Computed values

formula  space group  functional  result
EuLiSF  #129  DFT-r2SCAN  mean electron mass 0.53 electron masses
Ga5AlAs6  P3m1  DFT-PBEsol  lowest optical phonon at the zone centre (negative if imaginary) 36.96 cm⁻¹; mean lattice thermal conductivity at 300 K 26.30 W/(m K); lattice thermal conductivity across the c axis at 300 K 29.55 W/(m K); mean lattice thermal conductivity at 300 K with a single isotope of each element 26.66 W/(m K)
Pt<sub>2</sub>NiCuAl<sub>2</sub>  #160  PBEsol+DMFT  largest lasting moment of a d shell in the paramagnet 0.275 μB; largest instantaneous moment of a d shell 1.027 μB; mass enhancement of the quasiparticles 1.578
TiTaMo<sub>2</sub>  #216  DFT-PBEsol  volume 15.8 Å³ per atom